DFT results

[r2SCAN-D4/SMD//B3LYP-D4] aqueous cleavage of the Si-O bond of SiF-O at a corner of the cube Si8O12, whose other corners bear H (a cluster model of SiO2) by water (helped by H3PO4), explicit solvation by 3 further H2O, 1 mol dm⁻³ etchant, by an associative mechanism (remark: this method missed its lab check; the change with temperature is unreliable): log10 of the Eyring rate constant per bond (s⁻¹) at 80 °C and 1 M etchant = 1.5, log10 of the Eyring rate constant per bond (s⁻¹) at 160 °C and 1 M etchant = 1.5
[optB88-vdW//rev-vdW-DF2] reaction RhCl(CO)2* → Rh(CO)2* + Cl* on Si-terminated MnP-type RhSi(011) (axes b < a < c) precovered with 7.6 Cl per nm², periodic surface cell of 1.58 square nanometres (remark: the same calculation in rev-vdW-DF2 missed its lab check on clean surfaces' barriers; the layer rearranges into a higher form than its reference, and a lower one may exist; any barrier to entering the layer is left out): transition-state energy relative to the gas-phase reactant = -1.87 eV
[PBEsol ΔSCF on r2SCAN+rVV10 geometries] hydroxylated monoclinic ZrO2(-111), with 4.5 bridging OH per nm², N atom (bonded to 2 C and Hf, and to Zr of the surface; one of 2 alike) of intact adsorbed Hf(NMe2)4, coverage 0.75 per nm² (remark: not checked against measurements; a bond of the surface opens): shift of the nitrogen 1s binding energy from that of nitrogen bonded to 2 C and one Hf in tetrakis(dimethylamino)hafnium vapour = -0.53 eV
[DD-r2SCAN] beta-Si3N4 (space group P63/m), O interstitial defect complexed with a Hf-on-Si substitution, net spin moment: 1 μB for charge -1, 0 μB for charge -2, metastable defect configuration for charge -1 (remark: one charge is never the lowest (negative U); such barriers missed their lab check, and real ones can be far lower): Marcus barrier for hole capture in charge state -2 = 0.60 eV
[PW6B95-D3(BJ)//ωB97X-D3(BJ)] reactant complex of the protolysis reaction Ta(N(CH3)2)5 + H2O2 → Ta(N(CH3)2)4(OOH) + HN(CH3)2 in the gas phase, in the singlet electronic state (remark: not checked against measurements): H − H(separated reactants) at 298 K = -35.5 kJ/mol
[HISS] 4H-SiC, C vacancy complexed with a Ge-on-Si substitution, hk configuration, Si(h) and C(k) sites, total magnetic moment 0 μ_B for q = +2 and 1 μ_B for q = +1 (remark: the carrier changes its orbital on the way; from an extrapolated curve; such barriers missed their lab check, and real ones can be far lower): classical barrier to electron trapping by the defect in charge state +2, from configuration-coordinate curves = 0.62 eV
[HISS] interstitial carbon near the interface between amorphous Al2O3 and the underlying amorphous InGaZn4O7, in a-InGaZn4O7, 1.8 Å from interface 1, nearest neighbours 3 O (q = +4) and 1 O + 2 Zn (q = 0) (remark: one site in one model; a metastable level in HSE06; the glass itself may hold the carrier; not converged with the cell's size; its depth differs with its charge; the same calculation in HSE06 missed its lab check): thermodynamic transition level ε(+3/+2) relative to the valence band maximum of amorphous InGaZn4O7 = 2.43 eV
[LAK on r2SCAN geometries] InAs (space group F-43m) doped with N to 1.1×10²¹ cm⁻³ (6.25% substitution of As), periodic dopant array, charge state q = 0, cell fixed to the undoped r2SCAN+rVV10 lattice, no SOC (remark: not checked against measurements): valence-band shift ΔEv relative to the undoped crystal, aligned at the host cores = -0.051 eV, Bloch spectral weight of the VB edge = 91 %, projection of the VBM state onto N = 2.7 %, EC(doped) − EC(undoped) with the host cores aligned = -0.558 eV, conduction-band-edge spectral weight after doping = 81 %, projection of the CBM state onto N = 4.5 %
[r2SCAN+rVV10 on rev-vdW-DF2 geometries] clean (10-10) facet of GaN, ordered monolayer of the alcohol C18H38O (R-OH → RO* + H*, R = octadecyl, H* on a surface anion) (remark: this kind of calculation missed its lab check): most favourable monolayer density in terms of energy per molecule (of 2.43, 3.04 and 4.06) = 4.06 molecules/nm²
[r2SCAN+rVV10] amorphous HfO2 surface carrying 6.7 × 10¹⁴ OH/cm², band of the O-H stretch of weakly hydrogen-bonded OH bonded to two Hf (one mode per cell) at the reacting site after the step O-H* + SiMe3(NMe2) → O-SiMe3* + HNMe2, slab model with a cell area of 1.2 nm² (remark: one small patch, and a learned potential made the glass; the product may have lower forms): mean length of the bonds involved in the stretch = 0.961 angstrom, Cartesian interatomic force constant along the bond = 49.5 eV/Å², d(H···C) = 2.45 angstrom
[PBEsol ΔSCF on r2SCAN+rVV10 geometries] θ-TaN(0001), with a full layer of NH in the places of the next N, Hf atom (in C6H18HfN3; bonded to 3 N, and to 3 N of the surface) of the adsorbed product of the step N-H* + Hf(NMe2)4 → N-Hf(NMe2)3* + HNMe2, adsorbed at an areal density of 1.12/nm² (remark: not checked against measurements; an idealized termination; the program warned about the relaxation's electronic state; the slab is probably too thin, so it may be 0.4 eV off; the product may have lower forms; less sure for a transition metal in a compound): ΔBE(Hf 4f7/2) + Φ(adsorbate-free surface), relative to Hf coordinated to 4 N in gaseous Hf(NMe2)4 = -2.22 eV
[r2SCAN-D4/SMD//B3LYP-D4] breaking of the Si-N bond by OH⁻(aq) in SiN_x modeled as the cluster Si(OH)3-NHSiH3, microsolvated by 2 extra waters, 1 mol/L etchant, associative route, not the most favorable path found (remark: this method missed its lab check; ωB97M-V's Si-N barriers are far below those from measured etch rates): Gibbs free energy of activation ΔG‡ at 25 °C for the greatest climb from the reactants or any previously reached minimum = 54.2 kJ/mol
[RPBE ΔSCF on r2SCAN+rVV10 geometries] bare Ir(111) slab, Si atom (in a molecule with no bond to the surface; bonded to N and 3 C; one of 2 alike) of intact adsorbed SiMe3(NHSiMe3), adsorbed at an areal density of 0.98/nm² (remark: not checked against measurements; at best metastable, as a reacted form is lower): core-level Si 2p3/2 binding-energy shift (relative to Si bonded to N and 3 C in gaseous SiMe3(NHSiMe3), after adding the adsorbate-free surface's work function) = -0.70 eV
[r2SCAN on HSE06 geometries] rutile GeO2 (space group P42/mnm), Rh-on-Ge substitution, charge 0, spin 1/2, about D2h symmetry, nucleus: Ge with 6 O at 1.86 to 1.92 Å, 2.9 Å from the atom with the most spin, mean of 2 alike (remark: the isotropic part lacks core polarization): ⁷³Ge isotropic HF parameter a = 3.18 MHz, b(⁷³Ge) (hyperfine tensor with A∥ = a + 2b) = -0.07 MHz
[TASK on r2SCAN geometries] SiGe (F-43m) with Mn replacing 1.56% of the Si atoms (3.7×10²⁰ cm⁻³), ordered alloy phase, periodic dopants in the neutral charge state, undoped r2SCAN lattice vectors, spin-orbit effects omitted (remark: not checked against measurements; its carriers are neither clearly free nor bound): energy of the L valley above the CBM (undoped) = 0.541 eV, change in L-valley energy upon doping, measured from the conduction band edge = -0.005 eV
[PBEsol] amorphous InGaZnO4 surface carrying 6.9 × 10¹⁴ OH/cm², band of the symmetric C-H stretch of CH3 bonded to Al (one mode per cell) at the reacting site after the step O-H* + O-AlMe2* → (O)2AlMe* + CH4 (earlier: AlMe3 monomer binds at O-H and loses Me as CH4), slab model with a cell area of 1.2 nm² (remark: not checked against measurements; one small patch, and a learned potential made the glass; another conformer than in r2SCAN+rVV10; the product may have lower forms): infrared intensity per cell for polarization perpendicular to the surface = 3.4 km/mol